strained cells' levels (r2SCAN, without spin-orbit coupling) gives ScGaO3 (P63cm) an electrons' deformation potential of 5.1 eV.